amorphous InGaZnO4, O atom (neighbours Ga at 1.83 Å (which has 4 O), In at 2.11 Å (6 O), In at 2.18 Å (6 O), In at 2.27 Å (6 O)), defect-free, quenched sample 5, 1 eV broadening, energy scale calibrated to ZnO's measured peak
functional: r2SCAN with a full core hole
remark: not checked against measurements; a learned potential made the glass
σ_peak (O K-edge absorption, 1st of 2 peaks): 0.98 Mb
X-ray absorption cross-section σ at the 2nd of 2 O K-edge peaks: 1.01 Mb